First-principles data

According to r2SCAN, Pb2(SO4)F2 [C2/c] has an average Bader charge of Pb of 1.61 e, an average Bader charge of S of 4.06 e, an average Bader charge of O of -1.42 e and an average Bader charge of F of -0.80 e. At the r2SCAN level, Y6AgAl3 [P21/m] shows a ρλ product along the least favorable axis of 50.9 ×10⁻¹⁶ Ω m² and a current spin polarisation P of -8 %.